DFT results

NiAl intermetallic (No. 221), unsupported (110) film with a thickness of 1.21 nm, made, thickness: 6 atomic layers, adsorbate: O (ordered, top side only), coverage: 8.6 atoms/nm²; r2SCAN meta-GGA; adsorbate height h_O measured from the film's topmost atom 0.79 Å; d$_{min}$(O_ads–Al) 1.77 Å; d$_{min}$(O_ads–Ni) 1.94 Å
Ir (No. 225), unsupported (110) film with a thickness of 1.09 nm, made, thickness: 8 atomic layers, adsorbate: O (ordered, top side only), coverage: 9.5 atoms/nm²; r2SCAN meta-GGA; adsorbate height h_O measured from the film's topmost atom 1.38 Å; d$_{min}$(O_ads–Ir) 1.94 Å
TiSi$_2$ (titanium silicide) (No. 70), unsupported (001) film with a thickness of 0.64 nm, made, 3-atomic-layer slab with an ordered overlayer of 5.1 O atoms per nm² adsorbed on its upper surface, axes chosen so that a < b < c; r2SCAN meta-GGA; adsorbate height h_O measured from the film's topmost atom 1.08 Å; d$_{min}$(O_ads–Si) 1.70 Å; d$_{min}$(O_ads–Ti) 1.90 Å
MoSi2 (I4/mmm), free-standing 1.81 nm thick (110) film, 8 atomic layers, with 5.6 O atoms/nm² adsorbed in an ordered layer on the top face; r2SCAN meta-GGA; adsorbate height h_O measured from the film's topmost atom 1.17 Å; d$_{min}$(O_ads–Si) 1.81 Å; d$_{min}$(O_ads–Mo) 2.21 Å
Ru (No. 194), unsupported (10$\bar{1}$0) film with a thickness of 1.17 nm, made, atomic layers: 10, termination: Ru on both faces, cut 0.78 Å above the adjacent layer, top-face adsorbate: ordered O, 8.7 at./nm²; r2SCAN meta-GGA (remark: magnetic here, unlike the bulk, perhaps spuriously); adsorbate height h_O measured from the film's topmost atom 0.97 Å; d$_{min}$(O_ads–Ru) 2.00 Å